At the r2SCAN+rVV10 level, the (11-20) facet of PbGeTeO6 (P312) (10.2 Å film) shows an ionization energy of 7.45 eV.

At the PBEsol level, SrCu3Ge2 (C2/m) shows a mean atomic volume of 17.2 Å³/atom.

At the r²SCAN level, Hf5CuZn4 (P4/mmm) shows a ΔH_f of -0.20 eV per atom.

According to SG4, the (110) facet of SrAuAg (Pnma) (7.9 Å film) has a vacuum work function of 3.20 eV.

At the RPA@r2SCAN level, Cr4BC (I422) shows an alloy formation enthalpy from the I4/mcm parent compounds Cr2B and Cr2C of -1.580 meV/atom.

At the HSE06 level, CaMgSn2O6 (R3) shows a crystal density of 5.392 g/cc, a mean NN distance of 2.070 Å, a lattice parameter along the a axis of 5.399 Å, a c lattice constant of 14.56 Å, a mean Ca–neighbor distance (6 nearest neighbors) of 2.357 Å and a mean Mg–neighbor distance (6 nearest neighbors) of 2.159 Å.

At the r²SCAN level, indium incorporated on the palladium sublattice in Pd2NiTe4 (C2/m) (1 in 8) shows a near-Fermi-level density of states (DOS, window half-width ≈ 0.4 eV) of 0.553 states/eV per atom.

According to r2SCAN+SOC, the (100) facet of Sr5CaZn6 (Cmmm) (8.0 Å film) has a vacuum work function of 2.77 eV.

According to r2SCAN+D4, the neutral strontium self-interstitial in Cs2SrCdCl6 (Fm-3m) (30-atom cell, from the pure elements) has an energy of formation of 2.33 eV.

According to HISS, FeRh2Pt (P4/mmm) has a near-Fermi-level density of states (DOS, window half-width ≈ 0.4 eV) of 0.432 states/eV per atom, a degree of spin polarisation around E_F of 18.63 % and a largest local magnetic moment (spin contribution) of 3.766 Bohr magnetons.

At the r²SCAN level, neutral arsenic on the scandium site (next to 3 As and 3 S) in Sc6SbAs3S2 (P-1) (36-atom cell) shows an avg. 1NN radial relaxation around the defect (+ outward, − inward) of 0.090 Å and a maximum host-atom displacement of 0.157 Å.

According to r²SCAN, Pb4SnSe2Te3 (I4mm) has an average electron effective mass of 1.21 m_e.

According to rSCAN, scandium incorporated on the niobium sublattice (next to 4 Nb and 4 Ti) in TiNb3 (P4/mmm) (16.7% Sc) has a near-Fermi-level density of states (DOS, window half-width ≈ 0.4 eV) of 1.441 states/eV per atom.

According to r²SCAN, the (10-10) facet of Zr2RuGa3 (P6_3/mmc) (4.5 Å film) has a mean NN distance of 2.692 Å, a slab thickness d between the centres of the outermost atoms of 3.196 Å and a shortest nearest-neighbor distance of 2.553 Å.

According to PBEsol, Ag substituting for W in scheelite-type BaWO4 (I41/a) (1 in 8) has an energy of substitution of 14.20 eV.

At the HSE06 level, the (110) facet of ZrRuRhGa (F-43m) (8.8 Å film) shows a calculated band gap of 0.00 eV.